Calculated properties

- gas-phase reaction Hf(NMe2)3(OCH2CF3) → Hf(NMe2)3 + OCH2CF3: CCSD(T)//PBE0-D3(BJ) (remark: not checked against measurements) reaction enthalpy for bond cleavage at 298 K 535.3 kJ/mol
- α-quartz SiO₂, interstitial Si, in its lowest form at each charge: HSE (remark: a doubtful state; depends on the cell's size; an unsure charge correction; energies and stresses disagree on it; not checked against measurements) pressure coefficient of the energy separation from the VBM up to the (+4/+2) level 53 meV/GPa, pressure coefficient of the (+4/+2) transition level relative to the conduction band, as depth below the CBM 52 meV/GPa
- gas-phase Cl-loss channel [ZrFCl₂]⁺ → [ZrFCl]⁺ + Cl: ωB97M-V//ωB97X-D3(BJ) (remark: not checked against measurements) ΔE_diss(0 K) 4.59 eV
- gaseous YCp2(SiH3): PBE0-D3(BJ) shortest center-to-ligand Y-C distance 2.606 Å, upper end of the range of central Y to ligand C distances 2.618 Å, Y-Si bond distance, center to ligand 2.911 Å, IAO atomic charge at the Y center 1.20 e, Bader charge of the central Y atom 1.90 e
- Zr2Al3 in Fdd2, r2SCAN structure, axes c < a < b: HSE06 + Boltzmann transport with a constant mean free path (remark: the same calculation in r2SCAN missed its lab check; so anisotropic that a polycrystal's value can lie far from the mean) 1/(e·abs(mean R_H)) at 295 K 1.37 ×10²² cm⁻³, μ_Hall/ℓ (T = 295 K, MFP ℓ in nm) 2.27 cm²/(V s)
- 4H-polytype SiC, (0001̄) surface with bilayer steps, remaining dangling bonds terminated by H, reaction Br* + H* → HBr(g) (recombinative desorption) at an atom of a step's edge and the lower terrace's nearest (Si-Br and C-H), 2.62 nm² cell: transition-state theory on r2SCAN+rVV10 (remark: this method missed its lab check on barriers; a spin crossing wasn't calculated; the products lie above the transition state) log10 of the rate coefficient for crossing the barrier, in s⁻¹, at 1100 °C 0.3, log10 of the rate coefficient for crossing the barrier, in s⁻¹, at 1350 °C 2.6, log10 of the rate coefficient for crossing the barrier, in s⁻¹, at 1600 °C 4.3
- formation of [Zn(NO₂)(H₂O)₄]⁺ from [Zn(H₂O)₆]²⁺ and NO₂⁻ with release of 2 H₂O in aqueous solution, ligand, in any protonation state: nitrite: PBE0-D3(BJ)/SMD//B3LYP-D4 with 12 explicit outer waters (remark: the same calculation in ωB97M-V/SMD missed its lab check; the method's mean absolute error on like measurements is 2.2 log units) log10 of the association constant at 25 °C 4.7
- subsurface interstitial P under the Ni/Si-terminated NiSi(111) surface, axes b < a < c, 1.3 P atoms/nm², most stable site 2.15 to 4.3 Å deep: rev-vdW-DF2 (remark: metastable, as a structure with a displaced host atom lies over 1 eV lower) lowest of the three P normal-mode frequencies in a rigid host 253 cm-1, middle of the three vibrational frequencies of P (host atoms fixed) 338 cm-1, frozen-host frequency of the hardest of the three vibrational modes of the phosphorus atom 372 cm-1
- amorphous oxide with a metal composition of In:Ga:Zn = 4:2:3, O atom (bonded to 2 In, 1 Ga and 1 Zn; 3.16 Å from the defect) at an O vacancy (charge 0; the missing O was bonded to 3 In; nearest metals In at 1.5 Å, In at 2.1 Å, In at 2.5 Å, Zn at 2.8 Å and Zn at 3.3 Å): r²SCAN (remark: such values missed their lab check; a learned potential made the glass) C_Q(¹⁷O) 2.66 MHz, quadrupolar asymmetry 0.61
- amorphous oxide of In and Ga in the atomic ratio 3:1, O atom (bonded to 3 In at 2.02 to 2.08 Å), defect-free, quenched sample 1: r2SCAN with semicore states (remark: such values missed their lab check; a learned potential made the glass) C_Q(¹⁷O) 5.36 MHz
- delta′-Al₃Li: RPBE (remark: not checked against measurements) Sharvin conductance per unit area through the (001) plane 0.913 ×10¹⁵ S/m², Sharvin conductance per unit area through the (110) plane 0.925 ×10¹⁵ S/m², Sharvin conductance per unit area through the (111) plane 0.899 ×10¹⁵ S/m², average Sharvin conductance per unit area over all plane orientations 0.918 ×10¹⁵ S/m²
- *NHNH → *NHN + *H over Rh(211): RPBE//rev-vdW-DF2 (remark: not checked against measurements) reaction energy at infinite separation of the adsorbed species -0.30 eV
- the reaction TiF4* + AlI3* → AlFI3* + TiF3* on Al-terminated Al3Ti(110): harmonic transition-state theory on optB88-vdW//rev-vdW-DF2 (remark: the same calculation in rev-vdW-DF2 missed its lab check on barriers; only an estimate, as no saddle converged; further bonds break past the saddle) lg(k_f/s⁻¹) at 200 °C, site-normalised, unit coverages -11.3, lg(k_f/s⁻¹) at 300 °C, site-normalised, unit coverages -7.0, lg(k_f/s⁻¹) at 400 °C, site-normalised, unit coverages -4.0, log10 of the reverse reaction rate per site in s⁻¹ at unit coverages and 300 °C 3.0
- amorphous HfO₂ with 6.7 OH groups/nm², N atom (bonded to 2 C and Sn, and to Hf of the surface) of intact adsorbed Sn(NMe2)4, coverage 0.84 per nm²: r2SCAN+rVV10 (remark: one small patch, and a learned potential made the glass; at best metastable, as a reacted form is lower; a bond of the surface opens) length of the N–C bond 1.47 Å, length of the N–Sn bond 2.20 Å, r(N_ads–Hf_surf) 2.39 Å, vertical distance above the highest heavy atom of the adsorbate-free surface 0.8 Å
- the gas-phase dissociative electron attachment e⁻ + PH2(SH) → PH2 + SH⁻: PBE0-D3(BJ)//ωB97X-D3(BJ) (remark: not checked against measurements) thermochemical threshold E_th(0 K) 0.61 eV
- post-reactive complex for WOF₄ + Si₂H₆ → WO(SiH₃)F₃ + SiH₃F (silylation, gas phase), singlet: r2SCAN-D4//ωB97X-D3(BJ) (remark: not checked against measurements) enthalpy at 298 K with respect to the infinitely separated reactants -9.1 kJ/mol
- an O vacancy near the interface of amorphous HfO2 on amorphous InGaZn4O7, 2.7 Å into the amorphous InGaZn4O7 from interface 1, total charge +2, reaction: H in the O vacancy + H on a nearby anion → the vacancy + H2: r2SCAN + harmonic transition-state theory (remark: one path at one site in one model; only H's modes are counted; no tunnelling; not checked against measurements) hydrogen/deuterium rate ratio of the forward reaction at 125 °C 3.8, hydrogen/deuterium rate ratio of the forward reaction at 400 °C 2.4, KIE (k_H/k_D) of the reverse reaction at 125 °C 2.5, KIE (k_H/k_D) of the reverse reaction at 400 °C 2.1
- PH₃ on Ru(0001) with every fcc hollow filled by H, coverage 0.99 per nm², intact: rev-vdW-DF2 shortest P_ads–Ru_surf bond distance 2.33 Å
- splitting of CHCCHCC* into co-products CHCCH* and C2* on the (110) face of molybdenum: rev-vdW-DF2 (remark: the barrier may be too low, as DFT didn't follow the whole path) carbon–carbon distance in the transition structure (bond being broken) 2.06 Å, imaginary frequency of the transition state (magnitude, rigid slab) 126 cm-1, Bader charge on the adsorbate in the transition state (net) -2.78 e, zero-point energy correction to the forward activation energy -0.07 eV
- amorphous Al₂O₃ with 7.2 OH/nm², reaction AlMe3 → AlMe2* + Me* (AlMe3 = trimethylaluminium) at a full inhibitor layer of aniline (bound by aniline + OH* → C6H6N* + H2O; 4.5 per nm²), less one molecule per cell,, 1.11 nm² cell, gas at 10 Pa: transition-state theory on optB88-vdW//r2SCAN+rVV10 (remark: not checked against measurements; one patch of a glass that a learned potential made; the slab has a lower form; with estimated vibrations) base-10 logarithm of the unimolecular rate constant from the adsorbed state in s⁻¹ at 250 °C 3.8
- LaF₃(0001) surface, ligand transfer F* + Hacac → acac* + HF, which hands acac to a top La atom (originally bonded to 9 F), 1.33 nm² cell: transition-state theory on RPBE//r2SCAN+rVV10 (remark: r2SCAN+rVV10 missed its lab check on barriers; a higher saddle may lie on the way; a lower path may exist; other bonds change too; the products lie above the transition state) log10 of the reaction rate per free site (s⁻¹) from the gas at 1 Torr and 150 °C -9.6, log10 of the reaction rate per free site (s⁻¹) from the gas at 1 Torr and 250 °C -7.7, log10 of the reaction rate per free site (s⁻¹) from the gas at 1 Torr and 350 °C -6.4
- sulfur–iridium neutral-atom pair in isolation, lowest electronic state found, relative to the separate atoms: scalar-relativistic CCSD(T) (remark: not checked against measurements; lacks spin-orbit coupling, which matters here) interaction energy at a separation of 1.6 Å 1.395 eV, interaction energy at a separation of 1.8 Å -2.904 eV, interaction energy at a separation of 2 Å -4.130 eV
- nickel–germanium neutral-atom pair in isolation, lowest electronic state found, spin-unrestricted: scalar-relativistic r2SCAN (remark: spin-contaminated, so the true ground state's may differ) number of spin-up minus spin-down electrons with the atoms 1 Å apart 2, number of spin-up minus spin-down electrons with the atoms 2 Å apart 0.00
- amorphous oxide of In and Ga in the atomic ratio 1:1, O atom (bonded to 3 In and 1 Ga; to 2 In and 1 Ga without the defect; 2.95 Å from the defect) at interstitial H (charge -1; as a hydroxyl; nearest metals Ga at 2.5 Å, Ga at 2.5 Å, Ga at 2.5 Å, In at 2.5 Å and Ga at 3.1 Å): HSE06 on r2SCAN geometries (remark: such values missed their lab check; a learned potential made the glass; metals trap two of the electrons, and in HSE06 such forms are almost never as stable as charge +1; includes a lasting rearrangement of the glass) C_Q(¹⁷O) 3.84 MHz